According to ωB97X-D3(BJ), gaseous AlCl2(OPh)⁺ (doublet, cation of: dichloro(phenoxo)aluminium) has a shortest Al-Cl distance (center to ligand) of 2.033 Å, a longest Al-Cl distance (center to ligand) of 2.047 Å, a Al-O distance of 1.756 Å, a Cl-Al-Cl angle of 131 degrees, a smallest Cl-Al-O angle of 114 degrees and a largest Cl-Al-O angle of 115 degrees.